{"formula": "an O vacancy near the interface of amorphous Y2O3 on amorphous SiO2", "case": "3.7 Å into the amorphous Y2O3 from interface 1, at a site bonded to 3 Y", "xc": "TASK", "remark": "one site in one model; a lower structure may be missing; the same calculation in HSE06 missed its lab check", "E_t − E_v (+2/+1), a-Y2O3 [eV]": 3.76}